First-principles data

At the DFT-LDA level, an AgSn4(101) slab in No. 125 (6.6 Å thick) shows a work function φ of 4.38 eV.

According to r2SCAN meta-GGA, the (11-20) surface of LaPt4CuGa2 in R-3m (6.4 Å film) has a work function φ of 4.39 eV.

According to DFT (PBEsol), a (001) film of TiCoGa2 (about 9 Å thick (on the ordered crystal's own axes), with In for the outermost Ga) has a work function φ of 3.96 eV.

According to v2-sregTM, the (100) surface of Au3Ag7 in C2/m (7.9 Å film) has a work function φ of 4.33 eV.

According to r2SCAN meta-GGA, a ZrTiN(100) slab in No. 31 (4.7 Å thick) has a work function φ of 3.36 eV.

According to HSE12s, a CoFe(110) slab in No. 221 (9.9 Å thick) has a work function φ of 4.79 eV.

According to HSE12, an Ag5Cu(010) slab in No. 38 (5.6 Å thick) has a work function φ of 4.07 eV.

At the r²SCAN+rVV10 level, a Hf3Cu(110) slab in No. 123 (11.0 Å thick) shows a work function φ of 4.11 eV.

According to r2SCAN meta-GGA, a Hf4IrAu(110) slab in No. 123 (4.6 Å thick) has a work function φ of 4.01 eV.

At the BEEF-vdW level, a (10-10) film of CoSn (approximately 10 Å thick) shows a work function φ of 4.45 eV.

According to r²SCAN+D3(BJ), an Y2ScIn2(100) slab in No. 127 (7.8 Å thick) has a work function φ of 3.41 eV.

According to DFT (PBEsol), a La2AsBi(10-10) slab in No. 166 (7.7 Å thick) has a work function φ of 3.02 eV.

According to WC, a BaMnRuP2(100) slab in No. 119 (3.9 Å thick) has a work function φ of 3.86 eV.

According to r²SCAN+SOC, a Ca2Pd(10-10) slab in No. 189 (13.6 Å thick) has a work function φ of 2.60 eV.

According to r2SCAN meta-GGA, a SnTe3(110) slab in No. 123 (15.7 Å thick) (remark: doubtful) has a work function φ of 4.61 eV.

At the r²SCAN+rVV10 level, a TaNi4Ga(010) slab in No. 12 (3.9 Å thick) shows a work function φ of 4.75 eV.